DFT results

| crystal | case | theory | remark | most stable defect charge state with the Fermi energy at the valence-band maximum of Al₀.₂₅Ga₀.₇₅N [e] | stable charge state at the CBM of Al₀.₂₅Ga₀.₇₅N [e] |
|---|---|---|---|---|---|
| nitrogen dangling bond with two Ga neighbours and one Al neighbour plus an added F atom, near the interface of SiO₂ grown on the polar faces of Al₀.₂₅Ga₀.₇₅N | distance from interface 2 1.1 Å, within Al₀.₂₅Ga₀.₇₅N, (0001̄) N-face in contact with SiO₂ | HISS | one site in one model; shallow levels aren't counted; a lower structure may be missing; the passivant doesn't stay bonded at the defect; the defect moves or rebonds away from this site | 0.00 | -2 |
| interstitial O near the Al₂O₃/Al₀.₂₅Ga₀.₇₅N(0001) interface | 5.4 Å into the Al0.25Ga0.75N from interface 2, the N face, (000-1), of Al0.25Ga0.75N against Al2O3, bonded to 2 Al + 2 Ga at charge +2, bonded to 2 Al + 1 N at charge 0 | TASK | one site in one model; shallow levels aren't counted; includes a wider rearrangement of the stack; the defect moves or rebonds away from this site | 2 | 0.00 |
| N vacancy with added O near the interface of Si₃N₄ on the polar faces of Al₀.₂₅Ga₀.₇₅N | a-Si₃N₄/Al₀.₂₅Ga₀.₇₅N(0001̄) N-face, interface 2, 1.4 Å into the a-Si₃N₄ | TASK | one site in one model; shallow levels aren't counted | 1 | -1 |